Simulation summary

Within r2SCAN, the Gd-Ni-Pd-In compound GdNi3PdIn (#160) (remark: doubtful: the cell and its end members may not have kept one structure) is found to have an energy of mixing from GdNi4In and GdPd4In in the F-43m structure of 7.189 meV/atom.